Computed values

Cd2Sn2AsSb3 (space group C2, #5) was studied in PET-MAD-S 1.6 (machine-learned potential), where its bulk modulus equals 44 GPa. Na3Ca3Sb2Bi (space group P-62m, #189) (on the lattice of Na3Sr3Sb2Bi) was studied in PET-OMat-S (machine-learned potential), where its bulk modulus equals 19 GPa. Within MACE-MPA-0 (machine-learned potential), MoCo2CuAl4 (space group R-3m, #166) is found to have a bulk modulus of 167 GPa. Within hybrid DFT (HSE06), Y2CuZn4Ga3 (space group P-4m2, #115) is found to have a bulk modulus of 82 GPa.